Ca2GePd6 in P-3m1
functional: r2SCAN
nearest-neighbour Pd–Ge distance: 2.44 Å
nearest-neighbour Ca–Pd distance: 2.95 Å